DFT (PBEsol) predicts that P$_{As}$ (q = 0) in As$_4$Ca$_3$P$_2$Sr$_3$ (P-62m, no. 189) (36-atom cell) has a calculated energy separation between the highest filled and lowest empty states of 0.095 eV.